RPBE on rescaled r²SCAN geometries run on copper (space group Fm-3m), interstitial H paired with Zr substituting for Cu, supercell, N_sites = 108 (remark: not checked against measurements) finished: E_bind for the most energetically favourable geometry found (positive if bound) = 0.090 eV